Task: estimate the optB88-vdW//r²SCAN+rVV10 result for the reaction ZrCl4 → ZrCl3* + Cl* at a full inhibitor layer of butanethiol (bound by BuSH → C4H9* + S* + ½ H2; 2.7 per nm²) on clean W(110) (simulation cell cross-section 1.48 nm²) (remark: not checked against measurements; the inhibitors move aside, over an unknown barrier; the top may be a constrained point on the way into the layer).
Answer: ETS relative to the separated reactants -0.45 eV

Task: estimate the r²SCAN+rVV10 result for the reaction Ti-O + H2 → Ti-H + H-O of one molecule with one Ti-O bond in TiO₂ in non-crystalline form (one typical bond, r = 1.92 Å, θ(Ti–O–Ti) = 102°/160° to it, nearest neighbors of attacked Ti: 6 O, of leaving O: 3 Ti) (remark: barely checked against measurements; a learned potential made the glass; probably about 0.2 eV too low, to judge by coupled cluster on molecules; the search is unsure in glasses with a metal; reducing the cations instead may be far more favourable; the attacked bond doesn't fully break).
Answer: saddle-point energy (isolated molecule + pristine glass taken as zero) 2.17 eV and energy barrier relative to the most stable pre-reaction complex at the bond 1.83 eV